Calculated properties

## HfZr3 (P63/mmc), (0001) surface, 10.2 Å film
PBEsol results
average nearest-neighbor distance: 3.008 Å
slab thickness d between the centres of the outermost atoms: 7.453 Å
shortest interatomic contact: 3.008 Å

## Ni3PdGeSi (P21/m, no. 11), (010) surface, 5.6 Å film
PBE results
average nearest-neighbor distance: 2.366 Å
slab thickness d between the centres of the outermost atoms: 4.155 Å
shortest interatomic contact: 2.269 Å